{"formula": "Ca3SeC3", "sg": "P-6m2, hexagonal", "case": "uniaxial strain ∥ [0001]: -1.5%", "xc": "rev-vdW-DF2", "computed minimum direct band gap [eV]": 1.994}
{"formula": "tetradymite-type Bi2Te2Se", "sg": "R-3m", "case": "+3.6% shear strain between [11-20] and [1-100]", "xc": "DD-r2SCANH", "computed minimum direct band gap [eV]": 0.639, "experimental value": "Bi2Te2Se (R-3m): band gap = 0.3 eV (n-type)"}
{"formula": "BaZnO2", "sg": "P3121, trigonal", "xc": "HISS", "computed minimum direct band gap [eV]": 4.791}
{"formula": "Sr2AuO2Cl", "sg": "R-3m", "case": "on the lattice of Sr2AuO2Br", "xc": "r2SCAN50", "computed minimum direct band gap [eV]": 6.931}
{"formula": "CdTiWO6", "sg": "P312, trigonal", "xc": "evGW0@PBEsol", "computed minimum direct band gap [eV]": 4.604}
{"formula": "cubic CaZrF6", "case": "+2.4% (001) biaxial strain, out-of-plane dimension fixed", "xc": "hybrid DFT (HSE06)", "computed minimum direct band gap [eV]": 9.076}
{"formula": "Fr2NaGaCl5F", "sg": "I4mm, tetragonal", "case": "+5.4% [110]/[001] shear strain", "xc": "r2SCAN+D3(BJ)-ATM", "computed minimum direct band gap [eV]": 3.614}
{"formula": "Na3AuSe2", "sg": "R-3c, rhombohedral", "xc": "WC", "computed minimum direct band gap [eV]": 2.415}